Simulation summary

## 2H-YCuO2 in P63/mmc, W substituting for Cu, 1 in 8
r2SCAN+rVV10 results
substitutional energy: 3.62 eV

## UNi4Zn in F-43m, Cu substituting for Zn, 1 in 4
PBEsol results
substitutional energy: 0.22 eV

## Zn5CuIr2 in No. 139, Rh_Ir defect, 1 out of 8
PET-OMat-S (machine-learned potential) results
substitutional energy: -0.54 eV

## Nb3AsTe3 in P63/m, I substituting for Te, 1 in 18
N12 results
remark: doubtful: it includes the strain energy of another functional's geometry
substitutional energy: 0.87 eV